Calculated properties

Compound  Space group  Method  Result
BaMg11Al  C2/m  DFT (r2SCAN)  mean Bader charge (Ba) 1.01 e; mean Bader charge (Al) -4.32 e
PbZnIn2O6  R3  DFT (r2SCAN)  mean Bader charge (Pb) 2.07 e; mean Bader charge (Zn) 1.37 e; mean Bader charge (In) 1.96 e; mean Bader charge (O) -1.23 e
Zr2Ta3Fe  R-3m  DFT (r2SCAN)  mean Bader charge (Zr) 1.23 e; mean Bader charge (Ta) -0.40 e; mean Bader charge (Fe) -1.28 e
CoNiIr  C2/m  DFT (r2SCAN)  mean Bader charge (Co) 0.37 e; mean Bader charge (Ni) 0.18 e; mean Bader charge (Ir) -0.55 e
V6O7F5  P1  r²SCAN+U  mean Bader charge (V) 2.03 e; mean Bader charge (O) -1.19 e; mean Bader charge (F) -0.78 e
Tl2ZnFeF6  Immm  r²SCAN+U  mean Bader charge (Tl) 0.89 e; mean Bader charge (Zn) 1.52 e; mean Bader charge (Fe) 1.60 e; mean Bader charge (F) -0.81 e
Ag2CuTeS4  I-4  DFT (r2SCAN)  mean Bader charge (Ag) 0.45 e; mean Bader charge (Cu) 0.61 e; mean Bader charge (Te) 1.14 e; mean Bader charge (S) -0.66 e
Na2Ag3OsO6  C2/m  DFT (r2SCAN)  mean Bader charge (Na) 0.88 e; mean Bader charge (Ag) 0.55 e; mean Bader charge (Os) 2.77 e; mean Bader charge (O) -1.03 e
YCo2As2  I4/mmm  DFT (r2SCAN)  mean Bader charge (Y) 1.72 e; mean Bader charge (Co) -0.08 e; mean Bader charge (As) -0.78 e
C11H12ClFN2O2  P-1  r²SCAN+rVV10  mean Bader charge (C) 0.37 e; mean Bader charge (H) 0.17 e; mean Bader charge (O) -1.25 e; mean Bader charge (N) -1.33 e; mean Bader charge (Cl) -0.25 e; mean Bader charge (F) -0.69 e
SrNi4As3  P4/mmm  DFT (r2SCAN)  mean Bader charge (Sr) 1.43 e; mean Bader charge (Ni) 0.10 e; mean Bader charge (As) -0.61 e
CaCrSi2O6  C2/c  r²SCAN+U  mean Bader charge (Ca) 1.64 e; mean Bader charge (Cr) 1.54 e; mean Bader charge (Si) 3.32 e; mean Bader charge (O) -1.64 e